Computed values

| crystal | symmetry | system | method | remark | result |
|---|---|---|---|---|---|
| NiSi | Pnma, No. 62 | solute Ga atoms, rich conditions defined by equilibrium with the elemental solids or by vacancy formation energies falling to zero, other intermetallic or compound phases disregarded | optB86b-vdW on r2SCAN geometries | the same calculation in r2SCAN missed its lab check; this route is in doubt | Ni-rich equilibrium activation enthalpy of diffusion via V_Si, with its most stable site as the zero of energy 2.30 eV; activation energy for Si-vacancy-mediated diffusion at equilibrium under Si-rich conditions, referenced to the most stable site 3.28 eV |
| WSi₂ | I4/mmm, No. 139 | solute Sn atoms, rich conditions defined by equilibrium with the elemental solids or by vacancy formation energies falling to zero, other intermetallic or compound phases disregarded | optB86b-vdW on r2SCAN geometries | the same calculation in r2SCAN missed its lab check; may not be converged with the cell's size; this route is in doubt | W-rich equilibrium activation enthalpy of diffusion via V_Si, with its most stable site as the zero of energy 1.81 eV; activation energy for Si-vacancy-mediated diffusion at equilibrium under Si-rich conditions, referenced to the most stable site 2.27 eV |
| TiSi₂ | Fddd, No. 70 | solute Ni atoms, rich conditions defined by equilibrium with the elemental solids or by vacancy formation energies falling to zero, other intermetallic or compound phases disregarded | PBEsol on r2SCAN geometries | the same calculation in r2SCAN missed its lab check | Ti-rich equilibrium activation enthalpy of diffusion via V_Si, with its most stable site as the zero of energy 2.31 eV; activation energy for Si-vacancy-mediated diffusion at equilibrium under Si-rich conditions, referenced to the most stable site 4.58 eV |
| TaSi₂ | P6₂22, No. 180 | solute Ag atoms, rich conditions defined by equilibrium with the elemental solids or by vacancy formation energies falling to zero, other intermetallic or compound phases disregarded | optB86b-vdW on r2SCAN geometries | the same calculation in r2SCAN missed its lab check | Ta-rich equilibrium activation enthalpy of diffusion via V_Si, with its most stable site as the zero of energy 2.08 eV; activation energy for Si-vacancy-mediated diffusion at equilibrium under Si-rich conditions, referenced to the most stable site 2.76 eV |
| CoSi₂ | Fm3̄m, No. 225 | solute Li atoms, rich conditions defined by equilibrium with the elemental solids or by vacancy formation energies falling to zero, other intermetallic or compound phases disregarded | optB86b-vdW on r2SCAN geometries | the same calculation in r2SCAN missed its lab check; this route is in doubt | Co-rich equilibrium activation enthalpy of diffusion via V_Si, with its most stable site as the zero of energy 3.88 eV; activation energy for Si-vacancy-mediated diffusion at equilibrium under Si-rich conditions, referenced to the most stable site 5.22 eV |